First-principles data

Within r2SCAN, the (010) surface of ZrTaC2 [Pmmn] (4.6 Å film) is found to have a workfunction of 3.0 eV.
Within PBEsol, GeLa2S5(100) surface [Pbam] (3.9 Å film) is found to have an ionisation energy of 5.9 eV.
Co4Cu(0001) surface [R-3m] (10.1 Å film) was studied in PBEsol, where its surface formation energy equals 2.4 J/m^2.
Within PBEsol, N3NbZr3(001) surface [Cmcm] (9.2 Å film) is found to have a workfunction of 3.0 eV.
A neutral Sc-on-Mn antisite in ScMnAlS4 [Imma] (28-atom cell, from the pure elements) was studied in SCAN+rVV10 (remark: doubtful: it includes the strain energy of another functional's geometry), where its E_form equals -2.7 eV.
Within EAM (force field), WCu5PtNi [I4mm] (remark: doubtful: it relaxed to a cell whose proportions differ from the given one's by over 8%) is found to have a transverse wave speed cT in a polycrystalline solid of 1.585 km/s and a θD from the mean sound velocity of 229.0 K.
A vanadium-for-Ir substitution in IrO6Sr4 [R-3c] (1 in 4) was studied in r²SCAN+rVV10 (remark: doubtful: it includes the strain energy of another functional's geometry), where its substitutional energy equals -5.5 eV.
Re substituting for Mn (next to 12 Ni) in Mn2FeCo2Ni7 [P4mm] (1 in 8) was studied in MACE-MPA-0 (machine-learned potential), where its substitutional energy equals 0.6 eV.
InAsO4 (indium arsenate) [I41/amd] was studied in r²SCAN+rVV10 (remark: doubtful: it includes the strain energy of another functional's geometry), where its formation enthalpy equals -1.6 eV per atom. Experiment gives InAsO4 (phase not stated) a formation enthalpy of -233.8 kcal/mol (298 K).
A S-for-O substitution (S_O) (site 3 of 4) in H2Na2Ni3O10P2 [P-1] (1 in 20) was studied in r²SCAN+rVV10, where its total magnetic moment per cell equals 12 μB and its largest single-site spin moment (m_max) equals 1.694 μB.
Within mBEEF, the (110) surface of HfNbTi3C5 [I4mm] (8.8 Å film) (remark: doubtful: it includes the strain energy of another functional's geometry) is found to have a surface formation energy of 1.5 J/m^2.
A S-for-O substitution (S_O) in ordered K0.25Li0.75TaO3 [Im-3] (1 in 24) was studied in PBEsol, where its a equals 7.704 angstrom, its mean dopant–neighbour distance over the 3 closest atoms equals 2.319 angstrom and its relative change in volume per atom equals 3.781 %.